| Formula | Case | Theory | Remark | Result |
|---|---|---|---|---|
| α-Al2O3 | yttrium–vacancy complex (Y_Al–V_O), charge +2, atom: Y with 8 O at 2.08 to 3.03 Å, part of the defect | PBEsol ΔSCF on r2SCAN geometries | such values missed their lab check, which had only other elements | Y 3d BE shift referenced to the yttrium-on-aluminum defect with charge 0 2.02 eV |
| aqueous cleavage of the Si-C bond of SiF3-CH2SiH3 (a cluster model of SiC or SiCO) by OH⁻ with N(CH3)4⁺ | 3 extra explicit H2O, [preassociated etchant] = 1 M, associative mechanism | LC-ωPBE-D3(BJ)/SMD//B3LYP-D4 | this method missed its lab check; no saddle was found, so a constrained structure stands in for it | Gibbs free energy of the first transition state (Si-O bond formation and H transfer) relative to the separated reactants at 25 °C 33.8 kJ mol⁻¹ |